amorphous In-Ga-Zn oxide (In:Ga:Zn = 4:2:3), O atom (bonded to 2 In and 2 Zn at 1.93 to 2.47 Å), defect-free, quenched sample 6 by LAK on r2SCAN geometries (remark: such values missed their lab check; a learned potential made the glass) → C_Q (e²qQ/h) of ¹⁷O 4.04 MHz
free-standing α-Al2O3(10-10) thin film (corundum, R-3c, 12 cation layers), indices for (a, b, c) = (4.8, 4.8, 13.0) Å, 3 HF(ads) per 62 Å² on each side by r2SCAN+rVV10 (remark: not checked against measurements) → surface energy γ (mean of both faces, relative to the crystal and free HF at 0 K) 0.60 J/m², total energy referenced to the bulk alpha phase (corundum structure, R-3c) and isolated HF molecules (T = 0 K) 96.9 meV per cation, mean HF uptake energy per molecule, relative to the adsorbate-free film (negative if downhill) -2.632 eV